| compound | symmetry | method | phonon energy at 50% accumulation of the 77 K electrical resistivity [meV] |
|---|---|---|---|
| SrAuSi3 | I4mm | PBEsol + SOC | 14 |
| Er2MgGe2 | P4/mbm | r²SCAN | 15 |
| epsilon-hafnium dihydride | I4/mmm | PBEsol + SOC | 11 |
| ZrCo2Si2 | I4/mmm | r²SCAN | 19 |
| IrAuSn2 | P-3m1 | PBEsol + SOC | 7.4 |
| La5InAl5 | P-6m2 | r²SCAN | 8.2 |
| Sc3Cu4Ge4 | Immm | r²SCAN | 14 |
| hafnium tin carbide MAX phase | P6_3/mmc | r²SCAN | 13 |